Crystal; Symmetry; System; Functional; Remark; Isotropic ⁶⁷Zn hyperfine coupling a [MHz]; Axial ⁶⁷Zn hyperfine coupling b (A∥ = a + 2b) [MHz]
wurtzite ZnO; P63mc; vanadium (V, which isn't a vacancy) on Zn's site, charge +1, spin 1, about C3v symmetry, nucleus: Zn with 4 O at 1.96 to 2.02 Å, 3.26 Å from the atom with the most spin, mean of 3 alike; DD-PBE0 on HSE06 geometries; the isotropic part lacks core polarization; 2.22; 0.16